First-principles data

crystal & space group & method & average nearest-neighbor distance at the 6-coordinate Pb site [angstrom] \\
\hline
Pb2Bi2Te5 & Cm & GGA-PBEsol & 3.199 \\
SnPbSi$_2$O$_8$ & Pm & GGA-PBEsol & 2.134 \\
Pb3SiO8 & C2/m & GGA-PBEsol & 2.168 \\
Ge3 Pb1 S1 Se1 Te2 & Pm & GGA-PBE & 3.131 \\